Computed values

We ran PBEsol on Fe3RhN [Pm-3m] and found that its elastic Debye temperature is 509.0 K.
When Pd4SnN4 [P-43m] is calculated with PBE, the density of states within about 0.2 eV of the Fermi level is 0.953 states/eV per atom.
When monoclinic InGa₂Al₃N₆ [No. 8] (at 4 GPa) is calculated with PBE, the volume is 11.6 Å³/atom.
We ran PBE on simple cubic Ge [Pm-3m] and found that its density of states within about 0.4 eV of the Fermi level is 0.480 states/eV per atom and its highest zone-centre vibration of the computed cell is 135.8 cm⁻¹.
When hexagonal ScRuGe [No. 189] (-2.4% biaxial strain in the (0001) plane) is calculated with r²SCAN, the strain normal to the (0001) plane is 3.011 %.
When Co2Ni2Al3 [R-3m] (+2.4% biaxial strain in the (0001) plane) is calculated with MEAM (force field), the energy relative to the unstrained cell is 6.409 meV/atom and the mean in-plane stress, positive in tension is 3.146 GPa.
We ran HSE06 on a 2D sheet of ordered W₀.₅Mo₀.₅O₃ (+1.6% biaxial strain in its plane) (remark: doubtful) and found that its ionization potential is 9.70 eV.
When tetragonal ordered CdS₀.₂₅Te₀.₇₅ [No. 115] is calculated with Stillinger-Weber (force field), the volume is 31.5 Å³/atom.
We ran MS2 on tetragonal Sr₂CrMoO₈ [No. 119] (remark: doubtful: it includes the strain energy of another functional's geometry) and found that its formation energy is -2.45 eV/atom.
When Bi2Sb2Se3Te3 [R3m] is calculated with MACE-MPA-0+D3(BJ) (machine-learned potential), the volume is 30.1 Å³/atom.
We ran PBEsol on Ga3AlAs4 [Cm] (+4.5% uniaxial strain along [001], other dimensions held) and found that its uniaxial stress, positive in tension is 4.939 GPa.
We ran MACE-MPA-0 (machine-learned potential) on monoclinic Ge₂Sc₂SeTe₄ [No. 8] and found that its volume is 28.3 Å³/atom.
We ran PBEsol on RhNi2Cu2 [I4/mmm] and found that its density of states within about 0.2 eV of the Fermi level is 1.431 states/eV per atom, its spin polarisation near the Fermi level is -52.73 % and its largest spin moment on one atom is 0.575 μB.
We ran LDA on trigonal Ge₂Y₂Te₅ [No. 164] (-1% uniaxial strain along [1-100]) and found that its volume is 29.1 Å³/atom.
When orthorhombic La₂AlTaO₇ [No. 65] is calculated with HSE06@PBE, the calculated smallest direct gap is 2.093 eV.
We ran revPBE on tetragonal TaRhCo₂ [No. 123] and found that its lowest optical phonon at the zone centre (negative if imaginary) is 129.2 cm⁻¹.